BaIn9Ru2 [P6/mmm] by r2SCAN meta-GGA => closest Ru–In contact distance 2.60 Å, closest Ba–In contact distance 3.86 Å
Hg2I4Rb2Sn [I4/mmm] by r²SCAN+rVV10 => electronic density of states N(EF) with SO coupling 0.07 per eV per atom
LaRh3 [R-3m] by r2SCAN meta-GGA => L* value 84, CIELAB a* 2, color parameter b* 5, metric chroma C*ab 5
Ba4O10Sn3 [I4/mmm] by r2SCAN meta-GGA => band gap Eg neglecting spin-orbit coupling (r2SCAN) 2.20 eV
Sr4Sb2S [Cmce] by r²SCAN+rVV10 => B/G ratio 1.84, longitudinal acoustic velocity 3.87 km s⁻¹, transverse acoustic velocity 2.17 km s⁻¹, mean sound speed 2.42 km s⁻¹, T_Debye 217 K, κ_min 0.42 W/(m K)
Ba2F6Mg [I4/mmm] by r²SCAN shifted to the HSE06 gap => energy at which direct absorption first reaches 1 per micrometre 9.37 eV, computed absorption onset relative to the band gap 0.37 eV, energy at which direct absorption first reaches 10 per micrometre 10.28 eV, direct-transition absorption coefficient α(589 nm) 0.00 per μm, ideal solar conversion efficiency of a 0.5 micron thick PV cell without phonon-assisted absorption 0.0 %
CsAuSe2 [P4/mbm] by r²SCAN+rVV10 => average volume of cesium atoms by Bader partitioning 34.7 Å3, average volume of gold atoms by Bader partitioning 26.1 Å3, average volume of selenium atoms by Bader partitioning 32.8 Å3
K2Se4TlV [I-42m] by r²SCAN+rVV10 => energy separation ΔE to the next valence band 0.01 eV